First-principles data

At the rev-vdW-DF2 level, Ru(C6H6)(chd) adsorbed on Ru(0001) precovered with 7.5 CO per nm² (1.59 nm² cell, chd: 1,3-cyclohexadiene) shows a shortest bond from adsorbate C to surface Ru of 2.26 Å, a longest Ru-C bond length within the adsorbate of 2.30 Å and a longest C-C bond length within the adsorbate of 1.54 Å.